| Compound | Space group | Theory | Atomic volume [Å^3/atom] |
|---|---|---|---|
| Cl<sub>5</sub>MnNa<sub>3</sub> | #140 | r²SCAN+rVV10 | 23 |